DFT results

| crystal | space group | functional | energy difference ΔE with respect to the I41/amd phase [meV per atom] |
|---|---|---|---|
| HfZrO₄ | No. 65 | r²SCAN | -19.38 |